Crystal & Case & Functional & Remark & log10 of the reaction rate per free site in s⁻¹ from the gas at 1 Torr and 600 °C & log10 of the reaction rate per free site in s⁻¹ from the gas at 1 Torr and 800 °C & log10 of the reaction rate per free site in s⁻¹ from the gas at 1 Torr and 1000 °C & log10(k/s⁻¹) from the adsorbed state at 400 °C & log10(k/s⁻¹) from the adsorbed state at 600 °C & log10(k/s⁻¹) from the adsorbed state at 800 °C \\
\hline
Si(001)-(2×1) with SB steps having rebonded edges and H passivation away from the reaction site & reaction H2O(g) → OH* + H* (dissociative adsorption) at the two atoms of the upper terrace's last dimer (bare Si and bare Si), 4.73 nm² cell & transition-state theory on rev-vdW-DF2//r2SCAN+rVV10 & r2SCAN+rVV10 missed its lab check on barriers & 4.7 & 4.3 & 4.1 & 12.1 & 12.2 & 12.3 \\